First-principles data

Rh<sub>6</sub>Ti<sub>2</sub>B [Fm-3m, no. 225] by DFT (r2SCAN) => energy of formation -0.73 eV/atom
scheelite-type W<sub>2</sub>LaNaO<sub>8</sub> [I-4, no. 82] by DD-r2SCANH with spin-orbit coupling => computed band gap 6.95 eV; vs experimental value: W2LaNaO8 (I41/a): optical gap 4.07 eV (powder, UV absorption spectroscopy)
Cu<sub>4</sub>LaPO [Cmcm, no. 63] by DFT (PBEsol) => density 7.26 g/cm³, states at Fermi level 0.25 per eV per atom
Th<sub>2</sub>AlSiN<sub>5</sub> [Ima2, no. 46] by DFT (r2SCAN) => density 8.69 g/cm³, energy above competing phases 11 meV/atom, cohesive energy 6.54 eV/atom
Ag<sub>2</sub>LuLaTe<sub>4</sub> [Cmm2, no. 35] by r2SCAN+rVV10 => energy of formation -1.07 eV/atom
Nb<sub>2</sub>Hg<sub>2</sub>O<sub>7</sub> [Ima2, no. 46] by hybrid DFT (HSE06) => computed band gap 2.08 eV; vs experimental value: Nb2Hg2O7 (Fd-3m): band gap 1.8 eV (n-type electrode)
Cr<sub>2</sub>CsNS<sub>2</sub> [Pmm2, no. 25] by r2SCAN+rVV10 => net moment 0.00 μB/atom
Mo<sub>2</sub>YLiO<sub>8</sub> [P-1, no. 2] by hybrid DFT (HSE06) => computed band gap 4.70 eV
Ti<sub>2</sub>HfLi<sub>6</sub>N<sub>6</sub> [P-3, no. 147] by DFT (r2SCAN) => density 4.78 g/cm³, energy above competing phases 23 meV/atom, cohesive energy 4.86 eV/atom
CsGaS2-mC16 [C2/c] by hybrid DFT (HSE06) => computed least direct gap 4.44 eV
Pd<sub>3</sub>Te<sub>2</sub> [R32, no. 155] by r2SCAN+rVV10 => density 9.02 g/cm³, energy above competing phases -54 meV/atom, cohesive energy 4.06 eV/atom, states at Fermi level 0.33 per eV per atom; vs experimental value: Pd3Te2 (Rh3Te2 type, Cmcm): density 9.87 g/cm³ (X-ray density, X-ray diffraction)
HgCdPI [Pna21] by the learned potential PET-MAD, at its own relaxed structure and not DFT's => volume in a learned potential, at its own relaxed structure 33.83 Å³ per atom, formation energy in a learned potential, at its own relaxed structures -0.365 eV per atom, energy above rivals in a learned potential, at its own relaxed structures -18 meV per atom
MgCuYS<sub>3</sub> [Cmcm, no. 63] by DFT (r2SCAN) => net moment 0.00 μB/atom
Rh<sub>2</sub>ThSi<sub>2</sub> [I4/mmm, no. 139] by DFT (r2SCAN) => phonon-limited resistivity at 300 K 21.5 μΩ cm
SnMgLi [F-43m, no. 216] by DFT (r2SCAN) => density 3.33 g/cm³, cohesive energy 2.39 eV/atom, states at Fermi level 0.54 per eV per atom
Ba<sub>4</sub>Sb<sub>3</sub> [I-43d, no. 220] by r2SCAN+rVV10 => net moment 0.00 μB/atom
AcBr3 [P63/m], temperature: 300 by Boltzmann equation in PET-MAD, on a structure that the potential relaxed and DFT didn't => mean lattice thermal conductivity at 300 K by the Boltzmann equation in a learned potential 0.98 W/(m K), lattice thermal conductivity in its best direction at 300 K by the Boltzmann equation in a learned potential 1.52 W/(m K), lattice thermal conductivity in its worst direction at 300 K by the Boltzmann equation in a learned potential 0.72 W/(m K), ratio of the best direction's lattice thermal conductivity to the worst's at 300 K by the Boltzmann equation in a learned potential 2.12, mean lattice thermal conductivity with one isotope of each element at 300 K by the Boltzmann equation in a learned potential 0.99 W/(m K), mean width of the phonons, as a share of their frequency, at 300 K by the Boltzmann equation in a learned potential 3.7 %
BaSiF<sub>6</sub> [R-3, no. 148] by r2SCAN+rVV10 => density 4.59 g/cm³, cohesive energy 5.44 eV/atom; vs experimental value: BaSiF6 (R-3m): density 4.29 g/cm³ (294 K)
SrCsPSe<sub>4</sub> [Pnma, no. 62] by r2SCAN+rVV10 => energy of formation -1.22 eV/atom
NiK<sub>2</sub>H<sub>5</sub> [P4/mmm, no. 123] by r2SCAN+rVV10, from the Fermi surface => mean plasma frequency 2.79 eV
TlRb<sub>2</sub>Po<sub>6</sub> [Immm, no. 71] by r2SCAN+rVV10, from the optical spectrum => plasma energy of the free electrons 5.95 eV
PtGeTe [P213] by DFT (r2SCAN) => density 10.52 g/cm³, cohesive energy 4.42 eV/atom
BiAc<sub>4</sub>Sb<sub>3</sub>O<sub>4</sub> [Pmm2, no. 25] by r2SCAN+rVV10 => computed band gap 0.00 eV
B20 MnSi by DFT (r2SCAN) => energy of formation -0.33 eV/atom; vs experimental value: formation enthalpy -14.48 kcal/mol (298 K)
NaOH [R3m, no. 160] by PBE0 => net moment 0.00 μB/atom
CdNiF6 [P312] by r2SCAN+U => volume 12.4 Å³/atom
Cu<sub>3</sub>LiS [P4/nmm, no. 129] by DFT (PBEsol) => volume 12.5 Å³/atom
Mg2CdMoO6 [R3] by r2SCAN with independent particles and HSE06's gap, where absorption reaches 1 per μm (remark: by direct transitions alone, 0.10 eV above the indirect gap) => photon energy at which absorption reaches 1 per μm 3.69 eV
ScBiBa<sub>2</sub>O<sub>6</sub> [Fm-3m, no. 225] by DFT (r2SCAN) => static permittivity 26.8
AuHgGaP2 [I212121] by DFT (r2SCAN) => energy of formation -0.04 eV/atom
RbCaF3 [Pnma] by vdW-DF3-opt2 => density 3.48 g/cm³, energy above competing phases -12 meV/atom; vs experimental value: RbCaF3 (cubic perovskite, Pm-3m): density 3.429 g/cm³ (298 K, X-ray density)
Ba₂AsBr [#166] by hybrid DFT (HSE06) => computed least direct gap 1.78 eV